According to r2SCAN+rVV10, the reaction Si-O + H2 → Si-H + H-O of one molecule with one Si-O bond in glassy SiO2 of low density (at one 1.64 Å bond picked for a low product, with the attacked Si bonded to 4 O, and the leaving O to 2 Si at an angle of 134° to the bond, with the molecule beside it, before it reacts) (remark: the glass is a bond-switching model) has a leaving-group distance d(Si–O_lg) at the attacked Si of 1.64 Å, a distance of the molecule's attacking hydrogen atom from the attacked silicon atom of 3.49 Å, a distance of the transferred hydrogen from the incoming molecule's attacking hydrogen of 0.75 Å and an O···H distance (leaving atom to transferred atom) of 3.15 Å.
According to HSE06 on r2SCAN geometries, anatase TiO2 (I41/amd) with a 3.12% Cl fraction on the O sublattice (1.8×10²¹ cm⁻³) (periodic array of neutral dopants, at the undoped r2SCAN lattice, site symmetry m, no spin-orbit coupling) (remark: this method missed its lab check) has a calculated Δ(E_C − E_V) of the pristine host with the same density n of jellium-compensated electrons of -0.060 eV, an electron effective mass from the plasma frequency (undoped host in jellium, same n) of 0.952 m_e and an unscreened ħω_p (undoped host, same electron count, jellium background) of 1.63 eV.
At the LAK on r2SCAN geometries level, Zn2SnO4 (P4122) with 3.12% of the Zn atoms replaced by Mo (7.7×10²⁰ cm⁻³) (periodic array of neutral dopants, site beside 6 O, at the undoped r2SCAN lattice, no spin-orbit coupling) (remark: not checked against measurements) shows a Mo d-band center (minority spin, in the conduction band) relative to the valence band maximum of 4.86 eV, an E − E_V at the bottom of the minority-spin Mo d conduction-band level of 4.47 eV, a maximum energy of the minority-spin Mo d level within the conduction band above the VBM of 5.15 eV, a degree of filling of the minority-spin molybdenum d impurity level lying in the conduction band of 0.0 % and a share on Mo of the minority-spin Mo d level in the conduction band of 59 %.
At the PBEsol on HSE06 geometries level, Cd on Ga's site next to Fe on Ga's site in wurtzite GaN in P63mc (charge 0, spin 2, about C1 symmetry, nucleus: Ga with 4 N at 1.93 to 1.97 Å, 3.19 Å from the atom with the most spin) shows an e²qQ/h for ⁶⁹Ga of 10.5 MHz and a Voronoi atomic spin population ρ of 0.013 electrons.
According to RPBE on rescaled rev-vdW-DF2 geometries, outdiffusion of oxygen at the RuAl(100) surface with Al termination (the most weakly bound atom of an adsorbed layer of 5.6 O atoms/nm² (4 per cell), with the others left on the surface, from its most stable site 2.15 to 4.3 Å deep to that up to 2.15 Å deep) (remark: not checked against measurements; the saddle leads to a state with another adatom moved; not the effective barrier, as the route passes a lower minimum that would trap the atom) has a transition-state energy relative to the initial state, excluding zero-point energy of 1.32 eV.
At the r2SCAN on r2SCAN+rVV10 geometries level, an F atom (bonded to Ir of the surface) of the adsorbed product of the step WF6 → WF5* + F* on pristine Ir(111) (coverage 0.98 per nm²) (remark: the product may have lower forms) shows an atoms-in-molecules (AIM) charge on F in the ground state of -0.56 e, a Bader atomic charge q(F) in the core-hole final state, hole charge counted of 0.01 e and a gain in QTAIM electron population of the adsorbate due to the core hole (exaggerates the charge transfer) of 0.50.
According to HSE06 ΔSCF on r2SCAN+rVV10 geometries, an F atom (in F4S, which has no bond to the surface; bonded to S; F-S 1.55 Å; one of 2 alike) of reacted SF6 (split into F4S (with no bond to the surface) and 2 × F (on Si)) on F-terminated Si(100)-(2×1) (one F per dimer atom) (coverage 0.85 per nm²) (remark: its lab check passed, but had no case like this; other products may be lower; less sure, as electrons probably drifted into a level that the hole pulls down) has a F 1s core ionization energy (relative to the vacuum level of the surface with no adsorbate, calibrated using one experimental peak) of 694.33 eV.
At the RPBE//rev-vdW-DF2 level, the decomposition of AlI3* to AlI2* + I* over aluminum-terminated Al3Ta(110) with preadsorbed chlorine (8.6 atoms/nm²) (1.4 nm² cell) (remark: the layer has a lower arrangement that the search missed; the surface itself rearranges; counts from the reactant's rearranged layer; may include a further rebuilding of the surface; it binds differently on the clean surface) shows a ΔΔE_TS (covered − clean, each vs. gas phase) of 2.89 eV.
According to PBEsol on HSE06 geometries, a carbon-for-nitrogen substitution adjacent to a scandium-for-aluminum substitution in aluminum nitride (AlN) (charge 0, spin 1/2, about C3v symmetry, nucleus: N with 4 Al at 1.88 to 1.90 Å, 2.93 Å from the atom with the most spin, mean of 3 alike) has an isotropic part of the nitrogen-14 hyperfine tensor of 4.83 MHz, a ¹⁴N dipolar HFCC A_dip (A∥ = A_iso + 2A_dip) of 2.91 MHz, a C_Q(¹⁴N) of -0.16 MHz and a Voronoi atomic spin population ρ of 0.055 electrons.
According to r2SCAN+rVV10, the removal of one surface atom as SrCl2(g) on TiO2-ended tetragonal SrTiO3(001) after HCl adsorption at 7.4 per nm² on the bare surface (1.21 nm² cell) (remark: not checked against measurements; a rebuilt layer, which a real surface needn't reach; an upper bound) has a minimum removal energy over the sites sampled, any ligands coming from the surface of 3.90 eV.
According to rev-vdW-DF2, the HfSi(210) surface step from Si2H6* + I* to SiH3SiH2* + HI* (reaction on the Si-terminated slab, bulk cell b < c < a) (remark: the barrier may be too low, as DFT didn't follow the whole path; the barrier may be far too high, as the path may not begin at the reactant's lowest pose) has a ZPE correction to the forward barrier of -0.12 eV.
According to LAK on r2SCAN geometries, an O atom (bonded to 3 Ga; 3.10 Å from the defect) at an O vacancy holding one H (charge +1; as H on metal; the missing O was bonded to 1 In and 2 Ga; nearest metals Ga at 1.7 Å, Ga at 1.8 Å, In at 2.6 Å, Ga at 3.3 Å and In at 3.7 Å) in a-InGaO (In:Ga = 1:5) (remark: such values missed their lab check; a learned potential made the glass) has an electric quadrupole coupling constant C_Q of the O-17 nucleus of 5.01 MHz.